crystal	space group	system	functional	remark	result	measured
InAt	Fm-3m	-	r2SCAN+SOC	-	calculated smallest valence-to-conduction band gap at the same k-point 0.734 eV	-
Mn$_5$Co$_6$Cd	Cmmm	-	r2SCAN	doubtful: it includes the strain energy of another functional's geometry	formation energy per atom 0.03 eV per atom	-
Sc$_5$Fe$_4$Ga	P4/mmm	-	PET-OMat-S (machine-learned potential)	-	formation energy per atom -0.16 eV per atom	-
WS$_2$ (tungsten(IV) sulfide)	P-6m2	under 1.5 GPa pressure	HSE06+D3	-	unit-cell parameter a 3.130 Å; c-axis lattice parameter 6.608 Å; density 7.345 g/cm3; average nearest-neighbor distance ⟨d$_{NN}$⟩ 2.387 Å; minimum first-shell distance around W 2.387 Å; longest W bond length in the first coordination shell 2.387 Å	WS2 (C7, P63/mmc) at ambient pressure: density 7.5 g/cm³